Simulation summary

When a surface Mg atom (bonded to 4 O, and to 2 F of the adsorbate; 0.2 Å above the adsorbate-free surface's top heavy atom) beside reacted CF2 (split into CO (with O from the slab, on Mg) and 2 × F (on Mg)) on bare MgO(100) (coverage 0.71 per nm²) is calculated with r2SCAN ΔSCF on r2SCAN+rVV10 geometries (remark: its lab check passed, but had no case like this; other products may be lower), the magnesium 2p3/2 core-electron binding energy shift (ΔCEBE) from the same level in the substrate is 0.47 eV, the initial-state term of ΔE_B(Mg 2p3/2) relative to the substrate line is 0.06 eV and the ΔBE_final(Mg 2p3/2) vs. substrate peak is 0.41 eV.